First-principles data

r2SCAN meta-GGA run on Mg3Ga2Si3N8 (space group P-4), Ni substituting for Ga (site 1 of 2), 1 in 4 finished: substitutional energy = 2.9 eV